First-principles data

1T-HfS2, freestanding sheet, 4 layers by PBE+D3(BJ) → cleavage energy 0.42 J/m²
r-BN (#160), freestanding sheet, 2 layers by DFT-LDA → cleavage energy 0.16 J/m²
1T-TiSe2 (P-3m1), sheet, 2 layers by optB88-vdW → cleavage energy 0.42 J/m²
1T-TaS2 (P-3m1), sheet, 5 layers by rVV10 → cleavage energy 0.49 J/m²